Relaxed structures from a DFT study of CH3F adsorbed on Si/Ti-terminated C54-TiSi2(131) (axes a < b < c)

They can include metastable forms and reference structures, such as a clean host or a free molecule. Learned potentials proposed many of the starting structures, and made any amorphous part.

A slab (CFH3Si48Ti24), relaxed in rev-vdW-DF2 with the first 36 atoms held:
77
Lattice="11.2998 0 0 -0.3276 9.7828 0 0 0 25" pbc="T T F"
Ti 2.534 0.134 6.02
Si -0.004 1.211 6
Si 8.731 2.317 6.04
Ti 6.192 3.394 6.02
Si 3.653 4.472 6
Si 1.088 5.578 6.04
Ti 9.849 6.655 6.02
Si 7.311 7.733 6
Si 4.746 8.839 6.04
Si 6.667 0.95 6.575
Si 4.103 2.057 6.615
Ti 1.564 3.134 6.596
Si 10.325 4.211 6.575
Si 7.76 5.317 6.615
Ti 5.221 6.395 6.596
Si 2.682 7.472 6.575
Si 0.117 8.578 6.615
Ti 8.879 9.656 6.596
Si 4.083 0.167 8.302
Si 1.518 1.274 8.342
Ti 10.279 2.351 8.322
Si 7.74 3.428 8.302
Si 5.175 4.535 8.342
Ti 2.636 5.612 8.322
Si 0.098 6.689 8.302
Si 8.832 7.796 8.342
Ti 6.294 8.873 8.322
Si 8.189 1.013 8.918
Ti 5.651 2.09 8.898
Si 3.112 3.168 8.878
Si 0.547 4.274 8.918
Ti 9.308 5.351 8.898
Si 6.769 6.428 8.878
Si 4.204 7.535 8.918
Ti 1.666 8.612 8.898
Si 10.427 9.69 8.878
Si 0.515 2.392 10.624
Si 4.172 5.651 10.622
Si 7.83 8.913 10.626
Si 5.602 0.258 10.681
Ti 3.049 1.329 10.674
Si 9.261 3.521 10.682
Ti 6.701 4.59 10.685
Si 1.617 6.785 10.685
Ti 10.36 7.854 10.686
Ti 9.729 1.042 11.2
Si 7.231 2.146 11.177
Ti 2.089 4.306 11.213
Si 10.888 5.41 11.179
Ti 5.75 7.56 11.197
Si 3.244 8.672 11.197
Si 0.959 0.003 11.291
Si 4.605 3.261 11.283
Si 8.266 6.523 11.279
Ti 7.129 0.282 12.89
Si 4.683 1.272 12.893
Si 1.974 2.46 12.943
Ti 10.791 3.55 12.894
Si 8.34 4.547 12.912
Ti 3.15 6.798 12.89
Si 0.701 7.815 12.91
Si 5.625 5.734 12.967
Si 9.288 8.993 12.971
Ti 6.21 3.261 13.435
Ti 9.871 6.528 13.44
Ti 2.552 0.013 13.521
Si 11.225 1.06 13.471
Si 8.741 2.114 13.516
Si 3.627 4.305 13.499
Si 1.102 5.377 13.525
Si 7.277 7.57 13.486
Si 4.784 8.599 13.512
F 2.621 0.253 15.661
H 2.849 2.24 16.115
H 1.183 1.554 16.324
C 2.256 1.392 16.476
H 2.501 1.107 17.503

A slab (CFH3Si48Ti24), relaxed in rev-vdW-DF2 with the first 36 atoms held:
77
Lattice="11.2998 0 0 -0.3276 9.7828 0 0 0 25" pbc="T T F"
Ti 2.534 0.134 6.02
Si -0.004 1.211 6
Si 8.731 2.317 6.04
Ti 6.192 3.394 6.02
Si 3.653 4.472 6
Si 1.088 5.578 6.04
Ti 9.849 6.655 6.02
Si 7.311 7.733 6
Si 4.746 8.839 6.04
Si 6.667 0.95 6.575
Si 4.103 2.057 6.615
Ti 1.564 3.134 6.596
Si 10.325 4.211 6.575
Si 7.76 5.317 6.615
Ti 5.221 6.395 6.596
Si 2.682 7.472 6.575
Si 0.117 8.578 6.615
Ti 8.879 9.656 6.596
Si 4.083 0.167 8.302
Si 1.518 1.274 8.342
Ti 10.279 2.351 8.322
Si 7.74 3.428 8.302
Si 5.175 4.535 8.342
Ti 2.636 5.612 8.322
Si 0.098 6.689 8.302
Si 8.832 7.796 8.342
Ti 6.294 8.873 8.322
Si 8.189 1.013 8.918
Ti 5.651 2.09 8.898
Si 3.112 3.168 8.878
Si 0.547 4.274 8.918
Ti 9.308 5.351 8.898
Si 6.769 6.428 8.878
Si 4.204 7.535 8.918
Ti 1.666 8.612 8.898
Si 10.427 9.69 8.878
Si 0.514 2.39 10.622
Si 4.172 5.652 10.627
Si 7.83 8.914 10.624
Si 5.604 0.261 10.682
Ti 3.044 1.329 10.685
Si 9.26 3.524 10.685
Ti 6.703 4.593 10.686
Si 1.617 6.78 10.681
Ti 10.363 7.851 10.674
Ti 9.731 1.045 11.213
Si 7.231 2.149 11.18
Ti 2.092 4.299 11.197
Si 10.886 5.411 11.197
Ti 5.744 7.564 11.2
Si 3.245 8.668 11.177
Si 0.948 0 11.283
Si 4.609 3.263 11.279
Si 8.274 6.525 11.291
Ti 7.134 0.29 12.894
Si 4.682 1.287 12.913
Ti 10.793 3.538 12.89
Si 8.343 4.554 12.91
Ti 3.144 6.804 12.891
Si 0.697 7.794 12.893
Si 9.289 8.982 12.943
Si 1.968 2.473 12.967
Si 5.631 5.733 12.971
Ti 2.553 0 13.435
Ti 6.214 3.267 13.44
Si -0.031 1.044 13.499
Si 8.745 2.116 13.525
Si 3.62 4.309 13.485
Si 1.127 5.338 13.512
Ti 9.866 6.535 13.522
Si 7.24 7.582 13.471
Si 4.756 8.636 13.515
F 9.93 6.777 15.663
H 10.27 8.745 16.129
H 8.558 8.167 16.285
C 9.613 7.936 16.469
H 9.807 7.635 17.503

A slab (CFH3Si48Ti24), relaxed in rev-vdW-DF2 with the first 36 atoms held:
77
Lattice="11.2998 0 0 -0.3276 9.7828 0 0 0 25" pbc="T T F"
Ti 2.534 0.134 6.02
Si -0.004 1.211 6
Si 8.731 2.317 6.04
Ti 6.192 3.394 6.02
Si 3.653 4.472 6
Si 1.088 5.578 6.04
Ti 9.849 6.655 6.02
Si 7.311 7.733 6
Si 4.746 8.839 6.04
Si 6.667 0.95 6.575
Si 4.103 2.057 6.615
Ti 1.564 3.134 6.596
Si 10.325 4.211 6.575
Si 7.76 5.317 6.615
Ti 5.221 6.395 6.596
Si 2.682 7.472 6.575
Si 0.117 8.578 6.615
Ti 8.879 9.656 6.596
Si 4.083 0.167 8.302
Si 1.518 1.274 8.342
Ti 10.279 2.351 8.322
Si 7.74 3.428 8.302
Si 5.175 4.535 8.342
Ti 2.636 5.612 8.322
Si 0.098 6.689 8.302
Si 8.832 7.796 8.342
Ti 6.294 8.873 8.322
Si 8.189 1.013 8.918
Ti 5.651 2.09 8.898
Si 3.112 3.168 8.878
Si 0.547 4.274 8.918
Ti 9.308 5.351 8.898
Si 6.769 6.428 8.878
Si 4.204 7.535 8.918
Ti 1.666 8.612 8.898
Si 10.427 9.69 8.878
Si 0.514 2.39 10.622
Si 4.172 5.652 10.626
Si 7.83 8.915 10.627
Si 5.605 0.261 10.682
Ti 3.044 1.329 10.686
Si 9.261 3.522 10.684
Ti 6.703 4.592 10.684
Si 1.616 6.78 10.681
Ti 10.361 7.851 10.676
Ti 9.732 1.045 11.216
Si 7.232 2.149 11.18
Ti 2.092 4.3 11.199
Si 10.884 5.412 11.198
Ti 5.743 7.565 11.197
Si 3.246 8.667 11.175
Si 0.947 0.001 11.284
Si 4.609 3.262 11.279
Si 8.271 6.525 11.288
Ti 7.134 0.29 12.896
Si 4.684 1.286 12.911
Ti 10.794 3.537 12.89
Si 8.343 4.555 12.907
Ti 3.145 6.804 12.889
Si 0.696 7.793 12.893
Si 1.969 2.472 12.969
Si 5.633 5.734 12.968
Si 9.29 8.986 12.956
Ti 2.556 -0.001 13.43
Ti 6.214 3.268 13.441
Si -0.027 1.044 13.504
Si 8.744 2.119 13.524
Si 3.624 4.309 13.484
Si 1.129 5.337 13.513
Ti 9.862 6.535 13.519
Si 7.241 7.582 13.468
Si 4.759 8.633 13.518
F 9.945 6.756 15.662
H 10.769 8.578 16.103
H 0.548 7.13 16.319
C 10.845 7.547 16.469
H 10.494 7.435 17.499

A slab (CFH3Si48Ti24), relaxed in rev-vdW-DF2 with the first 36 atoms held:
77
Lattice="11.2998 0 0 -0.3276 9.7828 0 0 0 25" pbc="T T F"
Ti 2.534 0.134 6.02
Si -0.004 1.211 6
Si 8.731 2.317 6.04
Ti 6.192 3.394 6.02
Si 3.653 4.472 6
Si 1.088 5.578 6.04
Ti 9.849 6.655 6.02
Si 7.311 7.733 6
Si 4.746 8.839 6.04
Si 6.667 0.95 6.575
Si 4.103 2.057 6.615
Ti 1.564 3.134 6.596
Si 10.325 4.211 6.575
Si 7.76 5.317 6.615
Ti 5.221 6.395 6.596
Si 2.682 7.472 6.575
Si 0.117 8.578 6.615
Ti 8.879 9.656 6.596
Si 4.083 0.167 8.302
Si 1.518 1.274 8.342
Ti 10.279 2.351 8.322
Si 7.74 3.428 8.302
Si 5.175 4.535 8.342
Ti 2.636 5.612 8.322
Si 0.098 6.689 8.302
Si 8.832 7.796 8.342
Ti 6.294 8.873 8.322
Si 8.189 1.013 8.918
Ti 5.651 2.09 8.898
Si 3.112 3.168 8.878
Si 0.547 4.274 8.918
Ti 9.308 5.351 8.898
Si 6.769 6.428 8.878
Si 4.204 7.535 8.918
Ti 1.666 8.612 8.898
Si 10.427 9.69 8.878
Si 0.515 2.391 10.626
Si 4.173 5.654 10.627
Si 7.829 8.912 10.622
Si 5.603 0.261 10.684
Ti 3.045 1.331 10.684
Si 9.258 3.519 10.681
Ti 6.704 4.591 10.676
Si 1.62 6.782 10.682
Ti 10.359 7.85 10.686
Ti 9.735 1.038 11.199
Si 7.227 2.151 11.198
Ti 2.086 4.304 11.197
Si 10.888 5.406 11.175
Ti 5.747 7.567 11.216
Si 3.247 8.671 11.18
Si 0.952 0.001 11.279
Si 4.614 3.264 11.288
Si 8.262 6.522 11.284
Ti 7.136 0.275 12.89
Si 4.686 1.294 12.907
Ti 10.788 3.543 12.889
Si 8.339 4.531 12.893
Ti 3.149 6.812 12.896
Si 0.7 7.808 12.911
Si 1.976 2.474 12.969
Si 5.632 5.725 12.956
Si 9.284 8.994 12.969
Ti 2.557 0.007 13.441
Ti 9.871 6.521 13.43
Si -0.033 1.048 13.484
Si 8.772 2.076 13.513
Ti 6.205 3.273 13.519
Si 3.584 4.321 13.469
Si 1.102 5.372 13.518
Si 7.288 7.566 13.504
Si 4.76 8.64 13.524
F 6.29 3.494 15.662
H 7.204 5.267 16.124
H 8.214 3.765 16.305
C 7.235 4.228 16.472
H 6.888 4.116 17.504

A slab (CFH3Si48Ti24), relaxed in rev-vdW-DF2 with the first 36 atoms held:
77
Lattice="11.2998 0 0 -0.3276 9.7828 0 0 0 25" pbc="T T F"
Ti 2.534 0.134 6.02
Si -0.004 1.211 6
Si 8.731 2.317 6.04
Ti 6.192 3.394 6.02
Si 3.653 4.472 6
Si 1.088 5.578 6.04
Ti 9.849 6.655 6.02
Si 7.311 7.733 6
Si 4.746 8.839 6.04
Si 6.667 0.95 6.575
Si 4.103 2.057 6.615
Ti 1.564 3.134 6.596
Si 10.325 4.211 6.575
Si 7.76 5.317 6.615
Ti 5.221 6.395 6.596
Si 2.682 7.472 6.575
Si 0.117 8.578 6.615
Ti 8.879 9.656 6.596
Si 4.083 0.167 8.302
Si 1.518 1.274 8.342
Ti 10.279 2.351 8.322
Si 7.74 3.428 8.302
Si 5.175 4.535 8.342
Ti 2.636 5.612 8.322
Si 0.098 6.689 8.302
Si 8.832 7.796 8.342
Ti 6.294 8.873 8.322
Si 8.189 1.013 8.918
Ti 5.651 2.09 8.898
Si 3.112 3.168 8.878
Si 0.547 4.274 8.918
Ti 9.308 5.351 8.898
Si 6.769 6.428 8.878
Si 4.204 7.535 8.918
Ti 1.666 8.612 8.898
Si 10.427 9.69 8.878
Si 0.514 2.391 10.627
Si 4.173 5.652 10.624
Si 7.829 8.912 10.622
Si 5.602 0.262 10.684
Ti 3.045 1.331 10.686
Si 9.259 3.519 10.681
Ti 6.706 4.59 10.674
Si 1.619 6.782 10.682
Ti 10.358 7.85 10.685
Ti 9.734 1.038 11.198
Si 7.228 2.15 11.197
Ti 2.086 4.303 11.2
Si 10.887 5.406 11.177
Ti 5.746 7.567 11.213
Si 3.246 8.671 11.18
Si 0.951 0.001 11.279
Si 4.616 3.264 11.29
Si 8.262 6.522 11.283
Ti 7.135 0.276 12.89
Si 4.685 1.292 12.91
Ti 10.786 3.543 12.891
Si 8.339 4.533 12.893
Si 5.631 5.721 12.945
Ti 3.148 6.811 12.894
Si 0.697 7.808 12.912
Si 1.973 2.471 12.97
Si 9.283 8.994 12.967
Ti 2.555 0.006 13.44
Ti 9.867 6.522 13.436
Si 11.262 1.048 13.486
Si 8.768 2.077 13.513
Ti 6.208 3.274 13.522
Si 3.582 4.32 13.468
Si 1.098 5.375 13.515
Si 7.283 7.566 13.5
Si 4.759 8.638 13.526
F 6.261 3.506 15.664
H 6.443 5.495 16.13
H 4.79 4.772 16.32
C 5.865 4.632 16.481
H 6.106 4.347 17.509
